Computed values

[hybrid DFT (HSE06)] oxygen interstitial (O_i) in amorphous In-Ga oxide with In:Ga = 1:1, at a site where it rests at charge 0 as a peroxide ion, with O bonded to Ga at 1.96 Å, Ga at 2.01 Å, and O bonded to Ga at 1.89 Å (remark: a learned potential made the glass; not checked against measurements, and a related check on crystals missed; one site in one model): transition level above valence band (0/-2) = 1.67 eV
[hybrid DFT (HSE06)] Cu2O [Pn-3m], W on Cu's site (remark: spin-orbit coupling matters here, and is left out; less sure for a partly filled d or f shell; a charge may not be stable): transition level above valence band (+2/+1) = 0.11 eV, transition level below conduction band (+2/+1) = 1.92 eV
[HISS] wurtzite GaN [P63mc], Si on N's site, net spin 1 μB at charge 0 and 0 μB at charge -1 (remark: this method missed its lab check): transition level above valence band (0/-1) = 2.10 eV, transition level below conduction band (0/-1) = 1.96 eV; vs measured: GaN (P63mc): defect level above the valence band 0.19 eV (for Si, acceptor, N site), defect level above the valence band 0.19 eV (for Si, acceptor)
[r2SCAN+rVV10] substrate-free 1L 2H-MoSe2 with one Si adatom (remark: such values missed their lab check): transition level above valence band (+2/+1) = 0.13 eV, transition level below conduction band (+2/+1) = 1.44 eV, transition level relative to the vacuum level (+2/+1) = -5.45 eV
[G0W0 from r2SCAN + r2SCAN relaxation energies] zinc blende GeSi [F-43m], Ge-site Pt (Pt(Ge)) (remark: spin-orbit coupling matters here, and is left out; less sure for a partly filled d or f shell; a charge may not be stable; not converged with the cell's size; not checked against measurements): transition level above valence band (-1/-2) = 1.14 eV
[DFT (r2SCAN)] CuAu-type GaInAs2, In-on-As antisite defect (In(As)), overall spin moment 1 μB when the defect charge is +1, 0 μB when it is 0 (remark: this method missed its lab check): transition level above valence band (+1/0) = 0.07 eV, transition level below conduction band (+1/0) = 0.23 eV
[DD-RSH-CAM] C [Fd-3m], W on C's site (remark: spin-orbit coupling matters here, and is left out; less sure for a partly filled d or f shell): transition level above valence band (+2/+1) = 0.57 eV, transition level below conduction band (+2/+1) = 4.98 eV, transition level above valence band (+1/0) = 1.34 eV, transition level below conduction band (+1/0) = 4.22 eV
[hybrid DFT (HSE06)] rutile GeO2 [P42/mnm], Zn on Ge's site, in its lowest form at each charge (remark: not checked against measurements): transition level above valence band (-1/-2) = 1.03 eV, pressure coefficient of the transition level's height above the valence band (-1/-2) = 15 meV/GPa, pressure coefficient of the transition level's depth below the conduction band (-1/-2) = 38 meV/GPa
[PBEsol on r2SCAN geometries] an extra In atom in fluorosilicate glass (SiOF) with 7% F, mean over cells' lowest sites (remark: not checked against measurements; the glass is a bond-switching model): transition level above valence band (+1/0) = 4.92 eV
[hybrid DFT (HSE06)] Se-site In in free-standing InSe single layer (remark: the same atoms are lower as another defect; such values missed their lab check): transition level above valence band (+1/0) = 0.65 eV, transition level below conduction band (+1/0) = 1.62 eV, transition level relative to the vacuum level (+1/0) = -5.78 eV
[DFT (r2SCAN)] N_O in a-InGaZnO4 (cooling rate 3 K/ps), site average (remark: a learned potential made the glass; not checked against measurements, and a related check on crystals missed): transition level above valence band (+1/-1) = 0.72 eV
[r2SCAN+rVV10] Au adatom on free-standing penta-PdS2 monolayer (remark: such values missed their lab check): transition level above valence band (+1/0) = -0.09 eV, transition level below conduction band (+1/0) = 1.53 eV, transition level relative to the vacuum level (+1/0) = -5.85 eV, transition level above valence band (0/-1) = 1.05 eV, transition level below conduction band (0/-1) = 0.39 eV, transition level relative to the vacuum level (0/-1) = -4.70 eV
[hybrid DFT (HSE06)] β-trisilicon tetranitride, P–H defect pair (P(Si)–H(i)), total magnetization (μB): 0 for q = +2, 1 for q = +1, metastable minimum for q = +1 (remark: one charge is never the lowest (negative U); the pair isn't bound at some charges): transition level above valence band (+2/+1) = 4.16 eV, transition level below conduction band (+2/+1) = 1.61 eV
[DD-RSH-CAM + a hydrogenic model with r2SCAN's band mass] trigonal Te [P3121], I on Te's site (remark: an unsure finite-size correction; spin-orbit coupling matters here, and is left out; this method missed its lab check): transition level above valence band (+1/0) = 0.44 eV, transition level below conduction band (+1/0) = 0.00 eV
[dielectric-dependent range-separated hybrid r2SCAN] Ga-site Zn in free-standing GaS single layer (remark: such values missed their lab check): transition level above valence band (+1/0) = 1.25 eV, transition level below conduction band (+1/0) = 3.05 eV, transition level relative to the vacuum level (+1/0) = -6.09 eV, transition level above valence band (0/-1) = 1.81 eV, transition level below conduction band (0/-1) = 2.48 eV, transition level relative to the vacuum level (0/-1) = -5.52 eV
[r2SCAN+rVV10 + SOC] C_S defect in freestanding single-layer 2H-WS2 at +4% biaxial strain (remark: such values missed their lab check): transition level above valence band (0/-1) = 1.00 eV, transition level below conduction band (0/-1) = -0.01 eV, transition level relative to the vacuum level (0/-1) = -4.67 eV